Simulation summary

GaFeMnW (space group P-42m, tetragonal)
functional: MACE-MPA-0 (machine-learned potential)
bulk elastic modulus: 186 GPa

Zn2Au2LaIn (space group C2/m, monoclinic)
functional: r²SCAN
density of states N(E) averaged over approximately EF ± 0.2 eV: 0.498 states/eV per atom
Hill-averaged shear modulus GH: 30.05 GPa
VRH Young's modulus: 80.70 GPa
ν (Hill average): 0.343
polycrystalline longitudinal sound velocity: 3.499 km s⁻¹
aggregate shear-wave velocity VS: 1.712 km s⁻¹

Cu7Ag (space group Fm-3m, cubic)
functional: GFN1-xTB (tight binding)
Hill-averaged shear modulus GH: 22.67 GPa
VRH Young's modulus: 62.28 GPa
elastic tensor component C11: 101.6 GPa
elastic tensor component C12: 72.66 GPa
elastic tensor component C44: 30.63 GPa
ν (Hill average): 0.374

NbTiSb (space group P4/nmm, tetragonal)
functional: vdW-DF-cx
lowest zone-center optical phonon frequency (negative if imaginary): 103.6 1/cm

CuAgCs2Te2 (space group P-6m2, hexagonal)
functional: r²SCAN
calculated electronic band gap: 0.82 eV

HfCo2NiO6 (space group R3, rhombohedral), +2.4% (0001) biaxial strain
functional: GGA-PBEsol
lattice constant a: 5.098 angstrom
unit cell dimension c: 12.86 angstrom
volumetric mass density: 7.765 g/cm^3
average distance from each atom to its closest neighbor: 1.942 angstrom
shortest center-to-vertex distance in the Co coordination polyhedron: 1.917 angstrom
longest Co bond length in the first coordination shell: 1.981 angstrom

Sn4TeS7 (space group P3m1), -1.5% biaxial strain in the (0001) plane
functional: r2SCAN+D3(BJ)
mean atomic volume: 24.0 Å^3/atom

BaCa4Te3Se2 (space group Cm), +2.4% biaxial strain in the (010) plane
functional: optB88-vdW
calculated minimum direct energy gap: 2.204 eV

Pd9MnTa2 (space group I4/mmm, tetragonal), I4/mmm-ordered, unlike-pair fraction 56%
functional: HSE
remark: doubtful: it includes the strain energy of another functional's geometry
ΔE relative to the P4/mmm configuration: -7.155 meV/atom

KRuF6 (space group R-3)
functional: HSE
E_onset (α = 10 μm⁻¹): 5.731 eV
power reflection coefficient at 589 nm: 5.199 %
refractive index n (λ = 589 nm): 1.591
absorption index k at 589 nm: 0.000
refractive index n (λ = 193 nm): 1.660
absorption index k at 193 nm: 1.343

Sc4Sb2SiP (space group P-3m1, trigonal)
functional: HSE
enthalpy of formation: -1.09 eV/atom

PtTiSi (space group P-62m, hexagonal)
functional: PET-OMat-S (machine-learned potential)
bulk elastic modulus: 183 GPa

Cu2Pd3W (space group P4/mmm, tetragonal), +2% (001) biaxial strain
functional: r²SCAN
mean atomic volume: 14.0 Å^3/atom

C2N2S (space group Cmce), on the lattice of C2N2Se
functional: HSE06+D3
calculated minimum direct energy gap: 5.282 eV
hole effective mass (harmonic mean over directions): 2.334 m_0

Co2RuNb (space group Amm2, orthorhombic)
functional: r²SCAN
enthalpy of formation: -0.02 eV/atom

PtNi3Pd8 (space group P1, triclinic), -1.6% strain applied along the [100] axis
functional: r²SCAN
total magnetic moment per atom: 0.49 μB/atom